Calculated properties

Compound & Space group & System & Theory & Remark & Result \\
\hline
Mo(NH$_{2}$)(OH) adsorbed on the Mo/N-terminated (001) surface of β-Mo$_{2}$N & - & - & rev-vdW-DF2 & this method missed its lab check; the program warned about an electronic state & formation energy (reference phases: Mo(s), NH$_{3}$(g), H$_{2}$O(g), H$_{2}$(g)) -1.56 eV \\
L12 LaSn$_{3}$ & - & single-crystalline, (110) top surface, in-plane current with I ⟂ [001], specularity parameter p = 0 at all surfaces & r2SCAN + a Boltzmann size-effect model & not checked against measurements; its bulk resistivity comes from a calculation that missed its lab check; the lattice has imaginary phonons at 295 K in one or more functionals & film resistivity ρ at t = 5 nm, T = 295 K 34.8 uOhm cm; film resistivity ρ at t = 10 nm, T = 295 K 30.7 uOhm cm; film resistivity ρ at t = 20 nm, T = 295 K 28.7 uOhm cm \\
beta-Si$_{3}$N$_{4}$ (0001) surface, 6.0 NH$_{2}$/nm² + 6.0 NH/nm² & - & reaction N-H* + SiCl4 → N-SiCl3* + HCl (first ligand exchange), cell cross-section 1.50 nm² parallel to the surface & r2SCAN+rVV10 & - & new Si-N bond length in the product 1.66 Å \\
2×1-reconstructed Si(001) with rebonded SB steps, otherwise H-terminated & - & reaction SiH2Cl2(g) → SiHCl2* + H* (dissociative adsorption) at two neighbouring rebonded atoms at a step's foot (bare Si and bare Si), cell cross-section 4.73 nm² parallel to the surface & r2SCAN+rVV10 & - & TS distance between the two Si atoms that become bonded 3.06 Å; d(H–Si) at the TS (bond formed) 2.21 Å; R(Si-H) in the transition-state geometry, bond broken 1.52 Å; lower bound on the magnitude of the imaginary frequency at the transition state 201 cm⁻¹ \\
dissociation of adsorbed NCCN into 2 adsorbed CN on Ir(211) & - & - & rev-vdW-DF2 & - & C–C separation in the transition state of the bond undergoing scission 1.90 Å; magnitude of the TS imaginary frequency with the slab atoms held fixed 349 cm⁻¹; net atomic Bader charges summed over the adsorbate in the transition state -0.85 e; ZPE(TS) − ZPE(reactant state) -0.08 eV \\
wurtzite CdSe & - & point defect Si$_{\mathrm{i}}$ & HSE06 & a lower state may be missing; spin-orbit coupling matters here, and is left out; this method missed its lab check & (+1/0) CTL above the VBM 1.54 eV; donor ionization energy (+1/0) 0.05 eV \\
Si$_{0.5}$Ge$_{0.5}$(100)-(2×1), with one Cl on each dimer atom & - & etch step (*Si)SiCl3 + *Ge-Cl → *Si-*Ge + SiCl4(g), where the two that stay were already bonded before the step (SiCl4 leaving, with a neighbour's Cl; once the site has reacted with 2 HCl), simulation cell with a 1.22 nm² cross-section parallel to the surface & transition-state theory on rev-vdW-DF2//r2SCAN+rVV10 & r2SCAN+rVV10 missed its lab check on barriers; includes the strain of a crowded layer; one random arrangement of the alloy & lg(k/s⁻¹) for passage over the barrier at 25 °C -4.6; lg(k/s⁻¹) for passage over the barrier at 250 °C 3.1; lg(k/s⁻¹) for passage over the barrier at 600 °C 7.2 \\
gas-phase dissociative ionization e⁻ + Rh(C5Me5)(cod) → Rh(C5Me5) + cod⁺ + 2 e⁻ & - & cod: 1,5-cyclooctadiene & PBE0-D3(BJ)//ωB97X-D3(BJ) & not checked against measurements; the double hybrid and the other functionals disagree & E$_{th}$ (thermochemical, 0 K) 12.17 eV \\
an isolated pair of neutral K and Pt atoms & - & lowest electronic state found, relative to the separate atoms & scalar-relativistic MP2 & not checked against measurements; lacks spin-orbit coupling, which matters here & energy relative to the separated atoms at R = 1 Å 143.3 eV; energy relative to the separated atoms at R = 1.1 Å 89.85 eV; energy relative to the separated atoms at R = 1.2 Å 56.50 eV; energy relative to the separated atoms at R = 1.3 Å 35.11 eV; energy relative to the separated atoms at R = 1.4 Å 21.28 eV; energy relative to the separated atoms at R = 1.5 Å 12.37 eV \\
splitting of surface-bound AlH$_{2}$(acac) into AlH$_{2}$ and acac adsorbates on the CoAl(110) surface terminated by aluminum and cobalt & - & acac: acetylacetonate & harmonic transition-state theory on optB88-vdW//rev-vdW-DF2 & the same calculation in rev-vdW-DF2 missed its lab check on barriers; a much lower path may exist & log10 of the rate constant of the forward reaction in s⁻¹ at 200 °C -8.7; log10 of the rate constant of the forward reaction in s⁻¹ at 300 °C -5.3; log10 of the rate constant of the forward reaction in s⁻¹ at 400 °C -2.8; log10 of the reverse reaction rate per site in s⁻¹ at unit coverages and 300 °C 6.2; log10 of the fraction of gas-phase collisions with the surface that lead to reaction at 300 °C 0.0 \\
vitreous Si$_{2}$N$_{2}$O & - & reaction Si-O + HCl → Si-Cl + H-O of one molecule with one Si-O bond, at a typical Si–O–Si linkage of 126°, breaking bond 1.64 Å, target Si bonded to 1 O and 3 N, leaving O to 2 Si & PBE0-D3(BJ) on r2SCAN+rVV10 geometries & not checked against measurements; a learned potential made the glass & pre-reactive complex energy relative to the separated reactants (free molecule and empty glass) -0.08 eV \\
wurtzite AlN with Ti on 8.33% of the cation sites and C on 8.33% of the anion sites & - & stress-free, one quasi-random Al44Ti4C4N44 cell & r2SCAN & - & clamped static relative permittivity perpendicular to the c axis 8.64; static dielectric constant along c at fixed strain 10.87 \\
ordered Hf$_{0.5}$Zr$_{0.5}$O$_{2}$ & Pc, #7 & N$_{\mathrm{O}}$-V$_{\mathrm{O}}$ pair, ordered phase of the alloy, minimum-energy defect configuration at each q & DD-r2SCAN & its two charges lie on unlike sites or axes; not checked against measurements & (+1/0) CTL above the VBM 4.35 eV; pressure derivative of the (+1/0) level position above the valence-band maximum -7 meV/GPa; pressure derivative of the (+1/0) level depth below the conduction-band minimum 21 meV/GPa \\
pristine am-InGaZnO$_{4}$ surface & - & surface Ga atom (bonded to 3 O, and to F of the adsorbate; 1.8 Å below the adsorbate-free surface's top heavy atom) beside reacted XeF2 (split into Xe (on Zn) and 2 × F (on Ga)), adsorbed at a surface density of 0.86 × 10¹⁴ per cm² & HSE06 ΔSCF on r2SCAN+rVV10 geometries & its lab check passed, but had no case like this; one small patch, and a learned potential made the glass; its calibration, in a metal, may not carry over; other products may be lower & Ga 2p3/2 binding energy (referenced to the vacuum level of the adsorbate-free surface, calibrated to one measured line) 1123.68 eV \\
polar orthorhombic (Pca21) HfO2 with Ce on 6.25% of the cation sites & - & (001) film at -1% biaxial strain, one quasi-random Hf30Ce2O64 cell, uniform polarization reversal with the polar and spacer layers swapping roles & HSE06 on r2SCAN+rVV10 geometries & - & calculated bandgap energy (at the transition state) 4.27 eV \\
layered hexagonal AlN alloyed with Zn and Hf (8.33% and 8.33% of the cation sublattice, respectively), flat layers imposed & - & relaxed lattice parameters and positions (zero stress), one Al$_{40}$Zn$_{4}$Hf$_{4}$N$_{48}$ SQS, no configurational averaging & r2SCAN+rVV10 & not checked against measurements & energy relative to the wurtzite phase 185.8 meV per formula unit \\